Simulation summary

monoclinic Zr2Ni2Cu5 (C2/m); r2SCAN, at 300 K with vibrations; mean atomic volume at T = 300 K (r²SCAN, lattice vibrations included): 13.55 Å^3/atom
tetragonal In5Bi3O (I4/mcm); r2SCAN+rVV10; heat of formation: -0.25 eV per atom
hexagonal Cu2Th3S7 (P63); the study of doping limits (r2SCAN, against HSE06's band edges); p-type Fermi level limit above Ev: -0.16 eV; n-type dopability limit below the conduction-band minimum (CBM): 0.42 eV
cubic Mg2Pd6B (Fm-3m), neutral Mg monovacancy (V_Mg); DFT-r2SCAN; vacancy-induced change in total magnetic moment: 0.00 Bohr magnetons
(212) tetragonal HfGaAl2 surface (P4/mmm); DFT-r2SCAN; vacuum work function: 4.19 eV
monoclinic Ni3Mn2Mo3N8 (Cm); DFT-r2SCAN; density ρ: 7.59 g/cm³; energy above the lowest-energy combination of other phases: 48 meV per atom; cohesive energy per atom: 5.09 eV per atom; DOS(EF): 0.09 per eV per atom
Y2Hf3N6 (C2/m); DFT-HSE06; computed smallest direct gap: 2.01 eV; density ρ: 8.75 g/cm³; energy above the lowest-energy combination of other phases: 31 meV per atom
monoclinic CaLu2ZrTe6 (C2/m); r2SCAN+rVV10; magnetic moment: 0.00 μB/atom